Within DFT-LDA, CsRbTlInO4 in P2/m (remark: doubtful) is found to have a hole mass (harmonic mean over directions) of 1.200 m_e.
Within DFT (PBEsol), Cu2CdSiS4 in I-42m is found to have a hole mass (harmonic mean over directions) of 0.491 m_e, a shear modulus (Hill average) of 30.98 GPa, a Young's modulus (Hill average) of 82.95 GPa, an elastic constant C11 of 115.0 GPa, an elastic constant C12 of 77.50 GPa and an elastic constant C13 of 70.99 GPa.
Within DFT (PBEsol), Na₂CdCl₂Br₂ in I4/mmm, tetragonal is found to have a hole mass (harmonic mean over directions) of 1.475 m_e.
NaLiCdTiO4 in I-4 was studied in r²SCAN+D3(BJ), where its hole mass (harmonic mean over directions) equals 2.808 m_e and its highest zone-centre vibration of the computed cell equals 741.0 cm⁻¹.
CsLiS in R-3m, rhombohedral was studied in TASK (remark: doubtful), where its hole mass (harmonic mean over directions) equals 3.159 m_e.
Within r2SCAN meta-GGA, InGa₃Al₂Sb₆ in P3m1, trigonal (remark: doubtful: the gap is so narrow that the bands may be inverted) is found to have a hole mass (harmonic mean over directions) of 0.107 m_e.
Mg₂ZnCdSe₄ in Cm, monoclinic was studied in r2SCAN meta-GGA, where its hole mass (harmonic mean over directions) equals 0.462 m_e, its highest zone-centre vibration of the computed cell equals 297.6 cm⁻¹ and its energy of mixing from MgCdSe2 and MgZnSe2 in the Cm structure equals 6.420 meV/atom.
Within DFT (PBEsol), Zn3S2Te in P63mc (remark: doubtful: the gap is so narrow that the bands may be inverted) is found to have a hole mass (harmonic mean over directions) of 0.270 m_e.
Cd₂Zn₂S₃Se in R3m, rhombohedral was studied in HLE16, where its hole mass (harmonic mean over directions) equals 0.593 m_e.
LiYRhAs in F-43m was studied in DFT-LDA, where its hole mass (harmonic mean over directions) equals 0.292 m_e.
CsAlC₂S₅O in P1, triclinic was studied in r2SCAN meta-GGA (remark: doubtful), where its hole mass (harmonic mean over directions) equals 0.946 m_e.
Within PBEsol+D3(BJ), CuIn₄AlSe₈ in P-42m, tetragonal (remark: doubtful: the gap is so narrow that the bands may be inverted) is found to have a hole mass (harmonic mean over directions) of 1.436 m_e.